First-principles data

Compound, Symmetry, Case, Theory, Remark, Result, observed
Pb2AuNi, #164, -, PET-OMat-S (machine-learned potential), -, bulk modulus 67 GPa, -
ZrIrRhNi, Pmmm, -, SevenNet-l3i5 (machine-learned potential), -, volume 15 Å³ per atom, -
CdZn3Au4La2, #21, -, WC, -, density of states within about 0.4 eV of the Fermi level 0.538 states/eV per atom, -
Ni2YGeSb, #42, -, PET-OMat-S (machine-learned potential), -, highest zone-centre vibration of the computed cell 259.8 cm⁻¹, -
CuMg3S3Se, #8, -, PET-MAD-S 1.6 (machine-learned potential), -, shear modulus (Hill average) 15.80 GPa; Young's modulus (Hill average) 43.41 GPa; Poisson's ratio (Hill average) 0.374; longitudinal speed of sound in a polycrystal 5.198 km/s; transverse speed of sound in a polycrystal 2.335 km/s; elastic Debye temperature 278.5 K, -
GaBP2, #160, -, GGA-PBEsol, -, lowest optical phonon at the zone centre (negative if imaginary) 122.2 cm⁻¹, -
GaYF6, #225, ε_biax = -2% in the (001) plane, GGA-PBEsol, -, static permittivity 6, -
AlGaB2Sb4, #25, "(001) biaxial strain, ε∥ = +3%, ε⊥ = 0", r²SCAN, -, mean distance to the nearest neighbour 2.473 Å; shortest distance from Sb to its first shell of neighbours 2.413 Å; longest distance from Sb to its first shell of neighbours 2.651 Å, -
W3FeV4, #229, +5.4% [110]/[001] shear strain, r²SCAN, -, theoretical band gap 0.0 eV, -
Tl2Pb2S3, C2/m, -, mBEEF, doubtful: it includes the strain energy of another functional's geometry, energy of formation -0.5 eV per atom, -
SrBa2S3, #164, -, rev-vdW-DF2, -, volume 31 Å³ per atom, -
BaCaN4, C2, "-3% biaxial strain in the (001) plane, other dimensions held", GGA-PBEsol, -, theoretical band gap 0.0 eV, -
GeSi3, #115, +1.6% axial strain in the [100] direction, DFT-LDA, -, "energy relative to the unstrained cell 2.418 meV/atom; uniaxial stress, positive in tension 2.394 GPa", -
K2Na2OSe, P4mm, -1.6% biaxial strain in the (100) plane, DD-r²SCANH, -, theoretical band gap 4.2 eV, -
Zn2Hg2MgS5, #44, -, PET-OMAD-S (machine-learned potential), -, volume 22 Å³ per atom, -
Cu2SiSeTe2, #36, -, r²SCAN, -, hole mass (harmonic mean over directions) 0.520 m_e, -
B2PAs, #115, -2.4% axial strain in the [100] direction, GGA-PBEsol, -, "energy relative to the unstrained cell 8.148 meV/atom; uniaxial stress, positive in tension -8.851 GPa", -
WZr2S2Se4, #156, -, GFN1-xTB (tight binding), doubtful: it relaxed to a cell whose proportions differ from the given one's by over 8%, volume 22 Å³ per atom, -
Ni2GeO4, #227, ε_biax = -1% in the (001) plane, mTASK, -, net moment 0.6 μB per atom, -
Pt5RuGe2Si, Amm2, -, r²SCAN, -, energy of formation -0.4 eV per atom, -
ZrLi2Cl6, #148, -, SG4, -, hole mass (harmonic mean over directions) 1.827 m_e, -
Pt2S3Se, Pm, on the lattice of Sn2S3Se, rVV10, -, lowest optical phonon at the zone centre (negative if imaginary) 92.12 cm⁻¹, -
AgPd2Lu, #123, at the lattice parameters of ScPd2Ag, r²SCAN+D3(BJ)-ATM+SOC, -, density of states within about 0.2 eV of the Fermi level 0.342 states/eV per atom; mean Fermi velocity 2.826 10⁵ m/s, -
wurtzite CdS, -, ε_biax = +0.5% in the (11-20) plane, TASK, -, theoretical band gap 2.6 eV, unstrained CdS (P63mc): band gap = 2.4 eV (bulk)
Ir5Ta, #12, at the lattice parameters of TaPt5, r²SCAN+rVV10, -, density of states within about 0.2 eV of the Fermi level 0.862 states/eV per atom, -
MgCaPH, #166, -, SevenNet-l3i5 (machine-learned potential), -, elastic constant C44 34.91 GPa; Poisson's ratio (Hill average) 0.244; longitudinal speed of sound in a polycrystal 6.537 km/s; transverse speed of sound in a polycrystal 3.804 km/s; elastic Debye temperature 472.5 K, -
Al3P2N, #119, -, GW (G₀W₀@PBE), -, theoretical band gap 1.7 eV, -
coesite (SiO2), -, -, r²SCAN, -, lowest optical phonon at the zone centre (negative if imaginary) 79.55 cm⁻¹; mean electronic relative permittivity 2.538; long-wavelength refractive index (mean over directions) 1.593, "refractive index = 1.59 (coesite, at 589 nm, single listed index); SiO2 (phase not stated): electronic permittivity = 2.3 (square of refractive index)"
CaMg2AsBi, P3m1, -, GGA-PBEsol, doubtful, static permittivity 19, -
HfTe2, P63mc, at 1.5 GPa, r²SCAN+D3(BJ), -, density of states within about 0.2 eV of the Fermi level 0.222 states/eV per atom, -
Ta2LuGe2, #139, -, GGA-PBEsol, -, density of states within about 0.2 eV of the Fermi level 0.282 states/eV per atom; elastic constant C11 153.1 GPa; elastic constant C12 171.2 GPa; elastic constant C13 93.72 GPa; elastic constant C33 280.7 GPa; elastic constant C44 74.55 GPa, -
In2LuAlSe2S4, P1, -, HSE, -, theoretical band gap 2.0 eV, -